{"compound": "TcRu3O", "space_group": "P-3m1", "method": "r2SCAN meta-GGA", "net magnetization [μB/atom]": 0.00}
{"compound": "Al₃Cu₂Y", "space_group": "P6/mmm", "method": "r2SCAN meta-GGA", "net magnetization [μB/atom]": 0.00}
{"compound": "Ta3Co6Ga2Al", "space_group": "Immm", "method": "r2SCAN meta-GGA", "net magnetization [μB/atom]": 0.50}
{"compound": "TbGeSe₃", "space_group": "R3̄", "method": "r2SCAN+D4", "remark": "4f moments left out", "net magnetization [μB/atom]": 0.00}